Simulation summary

Within DFT-HSE06, Fe2OF3 in No. 74 is found to have a computed direct band gap of 2.74 eV. Li2BeSiTe4 in No. 82 was studied in DFT-HSE06, where its computed direct band gap equals 2.61 eV, its computed Eg (with SOC) equals 1.93 eV and its computed minimum vertical band gap in the presence of SOC equals 2.39 eV. Within DFT-HSE06, C4H5AgN2 in No. 14 is found to have a computed direct band gap of 4.62 eV and a computed Eg (with SOC) of 4.56 eV. In experiments on YMnO3 (hexagonal, P63cm), the optical gap is 1.28 eV (single crystal, 298 K, absorption edge). Within DFT-HSE06, yttrium manganese oxide (YMnO3) in No. 11 is found to have a computed direct band gap of 3.67 eV. rubidium potassium thallium telluride (RbKTl2Te2) in No. 164 was studied in DFT-HSE06, where its computed direct band gap equals 2.06 eV, its computed Eg (with SOC) equals 1.36 eV and its computed minimum vertical band gap in the presence of SOC equals 1.41 eV. KNa2Mg2H7 in I4/mmm was studied in DFT-HSE06, where its computed direct band gap equals 4.87 eV and its computed Eg (with SOC) equals 4.38 eV. C15H15NO4S in No. 2 was studied in DFT-HSE06, where its computed direct band gap equals 3.94 eV and its computed Eg (with SOC) equals 3.94 eV. Rb2TcCl5F in I4mm was studied in r²SCAN+rVV10, where its computed direct band gap equals 2.07 eV. RbTa(PO4)2 in No. 147 was studied in DFT-HSE06, where its computed direct band gap equals 5.42 eV, its computed Eg (with SOC) equals 5.27 eV and its computed minimum vertical band gap in the presence of SOC equals 5.30 eV. Fr2Rb3H5 in C2/m was studied in DFT-HSE06, where its computed direct band gap equals 3.43 eV, its computed Eg (with SOC) equals 3.39 eV and its computed minimum vertical band gap in the presence of SOC equals 3.41 eV. cesium copper scandium selenide (CsCu2Sc3Se6) in No. 12 was studied in DFT-HSE06, where its computed direct band gap equals 1.79 eV and its computed Eg (with SOC) equals 1.44 eV. Within DFT-HSE06, AcCrTeO6 in No. 149 is found to have a computed direct band gap of 4.17 eV and a computed Eg (with SOC) of 4.10 eV. Within DFT-r2SCAN, calcium cerium plutonium nitride (Ca2CePuN4) in No. 10 is found to have a computed direct band gap of 0.73 eV and a computed Eg (with SOC) of 0.65 eV. MgAl2GeN4 in No. 121 was studied in GW (G0W0 from r²SCAN), where its computed direct band gap equals 5.37 eV, its quasiparticle renormalization factor Z at the VBM equals 0.79, its quasiparticle renormalization factor Z at the CBM equals 0.82, its computed Eg (with SOC) equals 5.37 eV and its computed minimum vertical band gap in the presence of SOC equals 5.37 eV. Within DFT-HSE06, silver tantalum tungsten oxide (AgTaWO6) in No. 146 is found to have a computed direct band gap of 3.20 eV, a computed Eg (with SOC) of 3.00 eV and a computed minimum vertical band gap in the presence of SOC of 3.15 eV. potassium strontium plutonium bromide (KSr2PuBr8) in No. 10 was studied in DFT-HSE06, where its computed direct band gap equals 3.48 eV.